DFT-r2SCAN run on La4As3Se in Cmmm finished: formation energy = -2.0 eV/atom
DFT-r2SCAN run on Nb3As in Pm-3n finished: formation energy = -0.4 eV/atom
DFT-r2SCAN run on Mg₃V₂O₈ in R3̄m finished: formation energy = -2.8 eV/atom
DFT-r2SCAN run on Ga3AlO6 in P-1 finished: formation energy = -2.4 eV/atom